At the PBEsol level, a substitutional S impurity at the I site in wurtzite lithium iodide (substituted fraction x = 1/18) shows a net spin magnetic moment per cell of 1 μB and a largest local spin magnetic moment μ_spin of 0.346 μB.